Simulation summary

Rh5Ir6Zn (space group Immm) was studied in DFT-r2SCAN, where its Fermi-level DOS projected onto Rh 4d orbitals (per eV per Rh atom) equals 1.19, its Fermi-level DOS projected onto Ir 5d orbitals (per eV per Ir atom) equals 1.02 and its Fermi-level DOS projected onto Zn 3d orbitals (per eV per Zn atom) equals 0.033.
K2PbVCl6 (space group P-1, triclinic) was studied in DFT-HSE06, where its magnitude of the largest V magnetic moment within atomic spheres equals 2.50 μ_B.
BaMg3Pt (space group Pm-3m) was studied in DFT-r2SCAN, where its real part of the dielectric function at 633 nm equals 7.5 and its Im(ε) at 633 nm equals 15.
Within DFT-r2SCAN, MgTi2Pd4Zn (space group R-3m) is found to have an interband imaginary permittivity ε″ at 0.5 eV of 88, an interband imaginary permittivity ε″ at 0.75 eV of 38, an interband imaginary permittivity ε″ at 1 eV of 17, an interband imaginary permittivity ε″ at 1.25 eV of 18, an interband imaginary permittivity ε″ at 1.5 eV of 17 and an interband imaginary permittivity ε″ at 2 eV of 14.
Within DFT-r2SCAN, BaAgSeF (space group P4/nmm, tetragonal) is found to have a fluorine 2p occupation number per atom of 5.7 and a fluorine 2p band centre (filled states only, valence band top at zero) of -4.95 eV.
MnPt12In3 (space group P4/mmm, tetragonal) was studied in DFT-r2SCAN, where its magnetization equals 0.21 T and its spin polarization of the density of states at the Fermi level equals 12 %.
Ca2PtInO6 (space group P21/c) was studied in DFT-r2SCAN, where its elastic modulus c46 equals 1.6 GPa.
Experimentally, NaCl (NaCl structure, Fm-3m) has an electronic permittivity of 2.25 (square of refractive index). Experimentally, NaCl (halite) has a refractive index of 1.544 (visible). CsCl-type sodium chloride was studied in r²SCAN shifted to the HSE06 gap, where its RI (long-wavelength limit) equals 1.64, its electronic contribution to the dielectric constant equals 2.71, its optical constant n at 589 nm equals 1.67, its Abbe no. equals 45, its direct absorption onset at α = 1 μm⁻¹ equals 5.99 eV and its computed E_onset − Eg equals 0.57 eV.
Within DFT-r2SCAN, Y2NiAuGa4 (space group Amm2, orthorhombic) is found to have a real part of the dielectric function at 633 nm of 2.2 and an Im(ε) at 633 nm of 23.
Au4Ga4Sn3 (space group Immm, orthorhombic) was studied in DFT-r2SCAN, where its DOS at the Fermi level (SOC included) equals 0.40 per eV per atom.
Within r²SCAN+U, ZnGa2VO6 (space group C2/c, monoclinic) is found to have a main component Vzz of the EFG tensor at Zn of 9.26 ×10²¹ V/m², an asymmetry parameter η of the Zn EFG tensor of 0.29, an absolute value of the nuclear quadrupole coupling constant of zinc of 27.3 MHz, a highest NQR transition frequency for Zn of 8.06 MHz, a main component Vzz of the EFG tensor at Ga of 4.67 ×10²¹ V/m² and an asymmetry parameter η of the Ga EFG tensor of 0.68.
Ca2PdAg6 (space group C2/m) was studied in DFT-r2SCAN, where its main component Vzz of the EFG tensor at Ca equals -2.41 ×10²¹ V/m², its asymmetry parameter η of the Ca EFG tensor equals 0.28, its absolute value of the nuclear quadrupole coupling constant of calcium equals 2.38 MHz, its highest NQR transition frequency for Ca equals 0.505 MHz, its main component Vzz of the EFG tensor at Pd equals 15.4 ×10²¹ V/m² and its asymmetry parameter η of the Pd EFG tensor equals 0.62.
Within DFT-r2SCAN, Ag3In2SbSe6 (space group P-3m1) is found to have a σ_abs/V for a small spherical nanoparticle in water at λ = 400–700 nm of 7.3 μm²/μm³ and a σ_abs/V for a small spherical nanoparticle in water at λ = 700–1350 nm of 1.9 μm²/μm³.
Y3Cu9Al2 (space group Immm, orthorhombic) was studied in DFT-r2SCAN, where its heat of formation equals -0.28 eV per atom.
RbKZn2AsP (space group P3m1) was studied in r²SCAN+rVV10, where its main component Vzz of the EFG tensor at Rb equals -6.15 ×10²¹ V/m², its asymmetry parameter η of the Rb EFG tensor equals 0.00, its absolute value of the nuclear quadrupole coupling constant of rubidium equals 19.9 MHz, its highest NQR transition frequency for Rb equals 9.93 MHz, its main component Vzz of the EFG tensor at K equals -1.55 ×10²¹ V/m² and its asymmetry parameter η of the K EFG tensor equals 0.00.
silver metavanadate (AgVO3) (space group Cmcm, orthorhombic) was studied in DFT-r2SCAN, where its main component Vzz of the EFG tensor at Ag equals -5.12 ×10²¹ V/m², its asymmetry parameter η of the Ag EFG tensor equals 0.63, its main component Vzz of the EFG tensor at V equals -0.111 ×10²¹ V/m², its asymmetry parameter η of the V EFG tensor equals 0.01, its absolute value of the nuclear quadrupole coupling constant of vanadium equals 0.139 MHz and its highest NQR transition frequency for V equals 0.030 MHz.
SrPd4SbP2 (space group P4/mmm, tetragonal) was studied in DFT-r2SCAN, where its intraband plasma frequency equals 4.81 eV, its Fermi velocity vF (rms) equals 6.12 ×10⁵ m/s, its ρ0λ product equals 13.3 ×10⁻¹⁶ Ω m², its lowest Drude plasma frequency equals 4.44 eV, its Drude plasma energy (maximum over directions) equals 4.98 eV and its product of bulk resistivity and mean free path (ρ0λ) along the optimal axis equals 12.6 ×10⁻¹⁶ Ω m².
Within r²SCAN+U+rVV10 shifted to the HSE06 gap, RbBiVI6 (space group P312) is found to have a direct absorption onset at α = 1 μm⁻¹ of 3.12 eV, a computed E_onset − Eg of 0.09 eV, a direct absorption onset at α = 10 μm⁻¹ of 3.48 eV, an absorption coefficient at 589 nm from direct transitions of 0.00 per μm and an ideal PCE at 0.5 μm absorber thickness (direct transitions only) of 3.3 %.
Rb5LaO4 (space group Pmmn, orthorhombic) was studied in r²SCAN+rVV10, where its distance to the convex hull equals 28 meV/atom, its cohesive energy equals 3.78 eV per atom and its mass per unit volume equals 4.05 g/cm^3.
Sc2MgNi3 (space group P4/mmm, tetragonal) was studied in DFT-r2SCAN, where its computed energy band gap equals 0.00 eV.
Li2Cu5Si4O14 (space group P-1) was studied in DFT-r2SCAN, where its net spin moment equals 0.00 μ_B/atom.
La2Cu5Zn (space group Cmcm, orthorhombic) was studied in DFT-r2SCAN, where its zinc 3d occupation number per atom equals 9.9 and its band center ε_3d − EF of occupied Zn states equals -7.42 eV.
FeRh5Zn2 (space group I4/mmm) was studied in DFT-r2SCAN, where its ρλ along the worst axis equals 29.5 ×10⁻¹⁶ Ω m².
NbRh5Ga4 (space group P4/mmm) was studied in DFT-r2SCAN, where its σ_abs/V for a small spherical nanoparticle in water at λ = 400–700 nm equals 14 μm²/μm³ and its σ_abs/V for a small spherical nanoparticle in water at λ = 700–1350 nm equals 4.9 μm²/μm³.
Within DFT-r2SCAN, YV2Co2 (space group I4/mmm, tetragonal) is found to have a DOS(EF) of 0.73 per eV per atom.
Within r²SCAN+rVV10, Rb2BrF (space group P4/nmm, tetragonal) is found to have a main component Vzz of the EFG tensor at Br of -1.16 ×10²¹ V/m², an asymmetry parameter η of the Br EFG tensor of 0.00, an absolute value of the nuclear quadrupole coupling constant of bromine of 8.67 MHz, a highest NQR transition frequency for Br of 4.33 MHz, a main component Vzz of the EFG tensor at F of -0.20 ×10²¹ V/m² and an asymmetry parameter η of the F EFG tensor of 0.00.
Within r²SCAN+U shifted to the HSE06 gap, U2(PO4)3 (space group Cc) is found to have a RI (long-wavelength limit) of 1.70, an electronic contribution to the dielectric constant of 2.87, an optical constant n at 589 nm of 1.66, a long-wavelength birefringence of 0.009, a birefringence at 589 nm of 0.080 and a direct absorption onset at α = 1 μm⁻¹ of 1.97 eV.
Within DFT-r2SCAN, yttrium palladium bismuthide (YPdBi) (space group P63mc, hexagonal) is found to have an average Bader charge of Y of 1.69 e, an average Bader charge of Pd of -0.96 e and an average Bader charge of Bi of -0.73 e.
Y2AgAu (space group Fm-3m, cubic) was studied in DFT-r2SCAN, where its DOS at the Fermi level (SOC included) equals 0.50 per eV per atom.
Recoil-free γ-ray resonance absorption by iridium-193 in Mg3Ir2Cu (space group Cmmm, orthorhombic) was studied in DFT-r2SCAN, where its Ir isomer shift δ (vs. Ir metal) equals -0.29 mm/s.
RhCu2 (space group Cm, monoclinic) was studied in DFT-r2SCAN, where its heat of formation equals 0.05 eV per atom.
Within r²SCAN+rVV10, GaCl2 (space group Pnna) is found to have a me* of 0.95 mₑ.